DFT results

Crystal; Space group; System; Theory; Result
AmAs; Fm-3m; -; DFT-r2SCAN; "single-crystal elastic constant C44 26.88 GPa; largest on-site spin moment 6.056 Bohr magnetons; Voigt-Reuss-Hill Poisson ratio ν_VRH 0.229; v_L (polycrystal) 3.413 km/s; aggregate shear-wave velocity V_S 2.023 km/s; θ_D from elastic constants 223.7 K"
La₂Ir₃Ga; R3̄m, No. 166; neutral Ir vacancy, 24-atom supercell; DFT-HSE06; DOS within ~0.4 eV of E_F 0.410 states/eV per atom